r²SCAN run on amorphous oxide with a metal composition of In:Ga:Zn = 2:1:1, O atom (bonded to 3 In; 3.49 Å from the defect) at an O vacancy (charge 0; the missing O was bonded to 2 In and 1 Ga; nearest metals In at 1.6 Å, In at 1.8 Å, In at 2.7 Å, Ga at 2.8 Å and Ga at 3.4 Å) (remark: not checked against measurements; a learned potential made the glass; with the core hole its sign may differ) finished: O 1s XPS binding energy shift (initial-state approximation) referenced to the mean of all O sites in the defect-free film = -0.38 eV, O 1s binding energy shift in the initial-state approximation, relative to the same atom without the defect = -0.28 eV
scalar-relativistic r²SCAN run on free pair of neutral nitrogen and nickel atoms, energies in the center-of-mass system, classical scattering by the repulsive branch of the lowest state identified (remark: not checked against measurements) finished: σ_m at 100 eV = 1.89 Å², σ_m at 300 eV = 1.11 Å², σ_m at 1000 eV = 0.557 Å², σ_m at 3000 eV = 0.237 Å²
optB88-vdW//r²SCAN+rVV10 run on clean TiSi2(001) with the C54 structure, ethanol adsorbed, 1.57 nm² periodic slab model (remark: not checked against measurements; the slab has a lower form) finished: ΔE_ads for the molecularly adsorbed state (negative = stable) = -1.20 eV
HSE06 run on O vacancy near the nitrided SiO2/4H-SiC interface (polar faces), C-face 4H-SiC(000-1) with nitrided SiO2, site bonded to 2 Si in the amorphous SiO2, 2.3 Å from interface 2 (remark: one site in one model; not converged with the cell's size; this method missed its lab check; includes rebonding) finished: configuration-coordinate difference ΔQ between the +2 and 0 charge states = 11.3 amu^½ Å
r²SCAN+rVV10 run on otherwise H-covered Si(001)-2×1, reaction Br* + H* → HBr(g) (recombinative desorption) at neighbouring atoms of two dimers in one row (Si-Br and Si-H), 2.36 nm² cell finished: ZPE contribution to the activation energy = -0.15 eV, zero-point correction to ΔE_rxn, to the separated products = -0.08 eV
r²SCAN run on TiN, hydrogen replacing nitrogen (remark: not checked against measurements) finished: trace of the relaxation volume tensor = -0.4 Å3, strain derivative of the formation energy under tensile biaxial strain in the (001) plane = 12 meV/%, strain derivative of the defect formation energy under uniaxial tension along [100] = 5 meV/%
CCSD(T)//PBE0-D3(BJ) run on gas-phase reaction RuCp2 → RuCp + Cp (remark: not checked against measurements) finished: enthalpy of reaction at 298 K = 610.1 kJ mol⁻¹
HSE06 run on alpha-Al2O3 (R-3c), Cd on Al's site, net spin 1 μB at charge 0 and 0 μB at charge -1 finished: configuration-coordinate difference ΔQ between the q = 0 and q = -1 equilibrium geometries = 1.81 amu^½ Å, maximum atomic displacement between charge states 0 and -1 = 0.14 angstrom
r²SCAN ΔSCF run on amorphous indium-zinc oxide (5:1 In:Zn), In atom (neighbours O at 2.07, 2.12, 2.12 and 2.28 Å; H at 1.98 and 2.10 Å; nearest metal Zn at 3.14 Å; 1.98 Å from the defect) at an O vacancy holding two H (charge 0; as two H on metals; the missing O was bonded to 3 In; nearest metals In at 2.0 Å, In at 2.1 Å, In at 2.3 Å, In at 2.8 Å and In at 3.3 Å) (remark: not checked against measurements; a learned potential made the glass) finished: E_B(In 3d) − ⟨E_B(In 3d, defect-free film)⟩ = 0.27 eV
rev-vdW-DF2//r²SCAN+rVV10 run on Mo(110) with 5.4 Cl per nm² on its terrace, etch step *MoO2Cl + *Cl → MoO2Cl2(g) (the Mo is an adatom, and takes Cl from the terrace), 1.12 nm² cell (remark: not checked against measurements) finished: energy barrier from the start of the reaction path = 0.11 eV, transition-state energy relative to the adsorbed products = 0.18 eV, overall activation barrier including product desorption (maximum energy increase from any state to a subsequent one) = 4.41 eV
HSE06-D3(BJ)//r²SCAN+rVV10 run on bare (11-20) face of AlN, neutral P atom on N's site, computational cell spanning 1.07 nm^2 (remark: r2SCAN+rVV10 missed its lab check) finished: segregation energy from the fifth atomic layer to the top atomic layer (negative if favourable) = -3.21 eV, segregation energy from the fifth atomic layer to the second atomic layer (negative if favourable) = -0.46 eV, segregation energy from the fifth atomic layer to the third atomic layer (negative if favourable) = -0.37 eV, segregation energy from the fifth atomic layer to the fourth atomic layer (negative if favourable) = -0.04 eV
PBEsol run on m-ZrO2 (space group P21/c) with substitutional Sc at 3.12% of cation sites and F at 1.56% of anion sites, fully relaxed, single Zr31ScO63F SQS (remark: not checked against measurements) finished: average high-frequency dielectric constant ε_∞ = 5.26